Q: What does SevenNet-l3i5 (machine-learned potential) give for a substitutional manganese impurity at the iron site in intermetallic Ru$_{2}$FeAl [No. 166] (site fraction 1/8)?
A: The substitution energy is 0.0 eV.

Task: estimate the BEEF-vdW result for a substitutional aluminum impurity at the platinum site (12-fold site) in SrPt$_{3}$P (strontium platinum phosphide) [No. 12] (site fraction 1/18) (remark: doubtful: it includes the strain energy of another functional's geometry).
Answer: substitution energy 0.1 eV

Task: estimate the r²SCAN+rVV10+SOC result for a substitutional bismuth impurity at the arsenic site in Pd$_{7}$ZnAs$_{2}$Te$_{2}$ [No. 139] (site fraction 1/4) (remark: doubtful: it includes the strain energy of another functional's geometry).
Answer: substitution energy 0.6 eV

Q: What does PBEsol give for Ge substituting for As in YFe4As2 [P42/mnm] (1 in 8)?
A: The substitution energy is 0.4 eV.

Task: estimate the WC result for iodine replacing tellurium (3-fold site) in RuFeTe4 [P2/m] (1 out of 16) (remark: doubtful: it includes the strain energy of another functional's geometry).
Answer: substitution energy 0.9 eV

Task: estimate the HSE06 result for a substitutional sulfur impurity at the oxygen site in La$_{5}$B$_{2}$N$_{4}$O$_{2}$ [No. 2] (site fraction 1/4).
Answer: substitution energy 1.9 eV

Task: estimate the SevenNet-l3i5 (machine-learned potential) result for a substitutional silver impurity at the magnesium site (4-fold site) in Mg$_{9}$Si$_{5}$ (magnesium silicide) [No. 176] (site fraction 1/18).
Answer: substitution energy -0.1 eV

Q: What does N12 give for a substitutional tungsten impurity at the molybdenum site (8-fold site) in intermetallic V$_{4}$Mo$_{3}$Co [No. 123] (site fraction 1/12) (remark: doubtful: it includes the strain energy of another functional's geometry)?
A: The substitution energy is 0.1 eV.

Task: estimate the r²SCAN+SOC result for a substitutional silicon impurity at the germanium site in BaIrGe (barium iridium germanide) [No. 129] (site fraction 1/16) (remark: doubtful: it includes the strain energy of another functional's geometry).
Answer: substitution energy -0.5 eV

Q: What does r2SCAN give for a substitutional arsenic impurity at the tin site (site 1 of 3) in intermetallic Ba$_{2}$MgAg$_{3}$Sn$_{4}$ [No. 21] (site fraction 1/12)?
A: The substitution energy is 0.0 eV.

Task: estimate the vdW-DF2 result for a substitutional tellurium impurity at the selenium site in beta-InSe (site fraction 1/16) (remark: doubtful: it includes the strain energy of another functional's geometry).
Answer: substitution energy 0.4 eV

Task: estimate the PBEsol+D3(BJ) result for S substituting for Si in Mg2Si [Fm-3m] (1 in 16) (remark: doubtful: it includes the strain energy of another functional's geometry).
Answer: substitution energy -1.5 eV

Task: estimate the r²SCAN+SOC result for a substitutional lanthanum impurity at the tantalum site in Ta$_{2}$GaC MAX phase (site fraction 1/16) (remark: doubtful: it includes the strain energy of another functional's geometry).
Answer: substitution energy 2.4 eV

Q: What does PBEsol give for a substitutional molybdenum impurity at the zirconium site (15-fold site) in MgZr$_{3}$N (magnesium zirconium nitride) [No. 63] (site fraction 1/18)?
A: The substitution energy is 1.4 eV.

Task: estimate the HSE06 result for a substitutional tin impurity at the arsenic site in ZrPt$_{5}$As (zirconium platinum arsenide) [No. 123] (site fraction 1/4).
Answer: substitution energy -0.2 eV

Q: What does HSE06 give for a substitutional phosphorus impurity at the oxygen site (site 3 of 3) in WAlO$_{4}$ (tungsten aluminum oxide) [No. 12] (site fraction 1/24)?
A: The substitution energy is 9.1 eV.